Crystal	Case	Theory	Remark	Result
amorphous 1:3:6 indium-gallium-zinc oxide	O atom (bonded to 2 Ga and 1 Zn; 3.68 Å from the defect) at interstitial H (charge +1; as a hydroxyl; nearest metals Zn at 2.4 Å, Zn at 2.4 Å, Zn at 2.5 Å, In at 2.8 Å and Ga at 2.8 Å)	HSE06 on r2SCAN geometries	such values missed their lab check; a learned potential made the glass; includes a lasting rearrangement of the glass	quadrupole coupling C_Q of ¹⁷O 4.55 MHz
amorphous In-Ga-Zn oxide (In:Ga:Zn = 1:4:1)	O atom (bonded to 3 Ga; 2.72 Å from the defect) at interstitial H (charge -1; as a hydroxyl; nearest metals Ga at 2.4 Å, Ga at 2.5 Å, Ga at 2.6 Å, Ga at 3.0 Å and In at 3.1 Å)	HSE06 on r2SCAN geometries	such values missed their lab check; a learned potential made the glass; metals trap two of the electrons, and in HSE06 such forms are almost never as stable as charge +1	quadrupole coupling C_Q of ¹⁷O 6.29 MHz
amorphous indium-zinc oxide (1:3 In:Zn)	O atom (bonded to 2 In and 2 Zn; 3.40 Å from the defect) at an O vacancy holding two H (charge 0; as two H on metals; the missing O was bonded to 3 In and 1 Zn; nearest metals In at 1.7 Å, Zn at 2.3 Å, In at 2.4 Å, In at 2.7 Å and In at 3.6 Å)	LAK on r2SCAN geometries	such values missed their lab check; a learned potential made the glass	quadrupole coupling C_Q of ¹⁷O 2.62 MHz
amorphous 2:1:3 indium-gallium-zinc oxide	O atom (bonded to 1 In and 3 Zn; 3.36 Å from the defect) at an O vacancy (charge +2; the missing O was bonded to 3 In and 1 Zn; nearest metals In at 2.3 Å, In at 2.3 Å, In at 2.4 Å, Zn at 2.8 Å and Zn at 3.3 Å)	r2SCAN	such values missed their lab check; a learned potential made the glass	quadrupole coupling C_Q of ¹⁷O -1.71 MHz; field-gradient asymmetry η 0.33
amorphous In-Ga-Zn oxide (In:Ga:Zn = 3:1:1)	O atom (bonded to 1 In and 2 Ga at 1.82 to 2.25 Å), defect-free, quenched sample 7	r2SCAN	such values missed their lab check; a learned potential made the glass	quadrupole coupling C_Q of ¹⁷O 3.94 MHz; field-gradient asymmetry η 0.63
amorphous-phase Ga2O3	O atom (neighbours Ga at 1.89 Å (which has 4 O), Ga at 1.92 Å (4 O), Ga at 1.93 Å (5 O); 2.17 Å from the defect) at an O vacancy holding one H (charge +1; as H on metal; the missing O was bonded to 3 Ga; nearest metals Ga at 1.9 Å, Ga at 2.0 Å, Ga at 2.4 Å, Ga at 2.8 Å and Ga at 3.6 Å)	r2SCAN	such values missed their lab check; a learned potential made the glass	quadrupole coupling C_Q of ¹⁷O 6.48 MHz; field-gradient asymmetry η 0.13
amorphous indium-gallium oxide (2:1 In:Ga)	O atom (bonded to 1 In and 3 Ga; 3.63 Å from the defect) at interstitial H (charge +1; as a hydroxyl; nearest metals In at 2.3 Å, In at 2.6 Å, In at 2.7 Å, In at 2.7 Å and Ga at 3.0 Å)	HSE06 on r2SCAN geometries	such values missed their lab check; a learned potential made the glass	quadrupole coupling C_Q of ¹⁷O 2.62 MHz
amorphous indium-gallium oxide (1:2 In:Ga)	O atom (bonded to 1 In and 3 Ga; 2.51 Å from the defect) at an O vacancy with one H 2.7 Å away (charge -1; as H on metal; the missing O was bonded to 1 In and 2 Ga; the metals nearest to the vacant site are Ga at 0.8 Å, In at 2.3 Å, Ga at 2.8 Å, Ga at 3.2 Å and Ga at 3.5 Å)	r2SCAN	such values missed their lab check; a learned potential made the glass; metals trap two of the electrons, and in HSE06 such forms are almost never as stable as charge +1	quadrupole coupling C_Q of ¹⁷O 2.62 MHz; field-gradient asymmetry η 0.79
amorphous gallium-zinc oxide (2:1 Ga:Zn)	O atom (bonded to 2 Ga and 1 Zn at 1.82 to 2.20 Å), undefected host, quenched structure no. 3	HSE06 on r2SCAN geometries	such values missed their lab check; a learned potential made the glass	quadrupole coupling C_Q of ¹⁷O 4.59 MHz
amorphous 3:2:1 indium-gallium-zinc oxide	O atom (bonded to 1 In and 2 Ga at 1.85 to 2.27 Å), undefected host, quenched structure no. 7	r2SCAN	such values missed their lab check; a learned potential made the glass	quadrupole coupling C_Q of ¹⁷O 2.87 MHz; field-gradient asymmetry η 0.57
amorphous In-Zn oxide (In:Zn = 1:2)	O atom (bonded to 4 Zn; 2.78 Å from the defect) at interstitial H (charge +1; as a hydroxyl; nearest metals Zn at 2.4 Å, Zn at 2.5 Å, Zn at 2.6 Å, Zn at 2.7 Å and In at 2.7 Å)	HSE06 on r2SCAN geometries	such values missed their lab check; a learned potential made the glass	quadrupole coupling C_Q of ¹⁷O 4.67 MHz
amorphous indium-zinc oxide (1:5 In:Zn)	O atom (bonded to 1 In and 3 Zn; 3.24 Å from the defect) at an O vacancy holding one H (charge +1; as H on metal; the missing O was bonded to 1 In and 3 Zn; nearest metals In at 2.0 Å, Zn at 2.1 Å, Zn at 2.3 Å, Zn at 3.1 Å and Zn at 3.2 Å)	r2SCAN	such values missed their lab check; a learned potential made the glass	quadrupole coupling C_Q of ¹⁷O 2.83 MHz; field-gradient asymmetry η 0.52
amorphous-phase InGaZnO4	O atom (bonded to 1 In, 1 Ga and 2 Zn; 2.97 Å from the defect) at an O vacancy with one H 3.4 Å away (charge -1; as H on metal; the missing O was bonded to 3 In and 1 Ga; the metals nearest to the vacant site are Ga at 1.5 Å, Zn at 1.9 Å, Ga at 2.2 Å, Zn at 3.2 Å and Ga at 3.3 Å)	LAK on r2SCAN geometries	such values missed their lab check; a learned potential made the glass; metals trap two of the electrons, and in HSE06 such forms are almost never as stable as charge +1	quadrupole coupling C_Q of ¹⁷O -2.40 MHz
amorphous indium-zinc oxide (2:1 In:Zn)	O atom (bonded to 1 In and 3 Zn at 1.97 to 2.11 Å), undefected host, quenched structure no. 4	r2SCAN	such values missed their lab check; a learned potential made the glass	quadrupole coupling C_Q of ¹⁷O 2.18 MHz; field-gradient asymmetry η 0.71
amorphous gallium-zinc oxide (1:1 Ga:Zn)	O atom (bonded to 2 Ga and 1 Zn at 1.81 to 2.08 Å), undefected host, quenched structure no. 5	HSE06 on r2SCAN geometries	such values missed their lab check; a learned potential made the glass	quadrupole coupling C_Q of ¹⁷O 5.64 MHz
amorphous gallium-zinc oxide (5:1 Ga:Zn)	O atom (bonded to 2 Ga and 1 Zn; 3.31 Å from the defect) at interstitial H (charge +1; as a hydroxyl; nearest metals Ga at 2.3 Å, Ga at 2.8 Å, Ga at 2.9 Å, Zn at 2.9 Å and Ga at 3.1 Å)	LAK on r2SCAN geometries	such values missed their lab check; a learned potential made the glass; the sign means little, as η is near 1	quadrupole coupling C_Q of ¹⁷O 5.66 MHz